Pd2Ag5 (space group #12) was studied in PET-OMat-S (machine-learned potential), where its E_form equals -0.07 eV per atom. Cs4Cu3NiAs4 (space group #1) was studied in r²SCAN, where its mass density equals 4.795 g/cm^3, its mean nearest-neighbour (NN) spacing equals 2.713 Å, its lattice constant a equals 7.295 Å, its unit-cell parameter b equals 7.914 Å, its lattice parameter c equals 7.920 Å and its mean separation ⟨d⟩ between copper and its 5 closest neighbors equals 2.409 Å. Within MACE-MPA-0 (machine-learned potential), gold substituting for copper in La3Cu2Zn7 (space group #12) (on 1 of 6 sublattice sites) is found to have a substitution energy of -0.65 eV. Ru2Ni3Pt5Pd2 (space group #44) was studied in PET-OMat-S (machine-learned potential), where its bulk modulus equals 218 GPa. the (100) BaIrSnGe surface (space group #129) (10.5 Å thin film) was studied in MS-B86bl, where its density of states within about 0.2 eV of the Fermi energy equals 0.460 states/eV per atom. Within GGA-PBEsol, the (001) FeRhS4 surface (space group #14) (11.0 Å thin film) is found to have a surface energy σ of 0.80 J/m^2. A neutral Al vacancy (site 1 of 3) in Hf2CoAl8 (space group P4/mmm) (33-atom cell) was studied in GGA-PBEsol, where its density of states within about 0.4 eV of the Fermi energy equals 0.356 states/eV per atom. Fe substituting for Ru in 4H-BaRuO3 (space group P63/mmc) (1 in 8) was studied in HSE, where its total spin moment per cell equals 5.99 Bohr magnetons and its largest atomic spin magnetic moment equals 4.053 Bohr magnetons. A neutral oxygen interstitial in Ba4SrB3N6 (space group #229) (28-atom supercell, referenced to the pure elements) was studied in SCAN+rVV10 (remark: doubtful: it includes the strain energy of another functional's geometry), where its ΔEf equals -5.87 eV. Within GGA-PBEsol, Y2CoNi3Si2Ge2 (space group #24) is found to have an E_form of -0.82 eV per atom. the (100) IrPdGe surface (space group #129) (9.6 Å thin film) was studied in WC (remark: doubtful: it includes the strain energy of another functional's geometry), where its surface energy σ equals 1.62 J/m^2. Zinc substituting for gallium in In3Ga2P2Sb3 (space group #5) (on 1 of 6 sublattice sites) was studied in HSE, where its substitution energy equals 0.85 eV.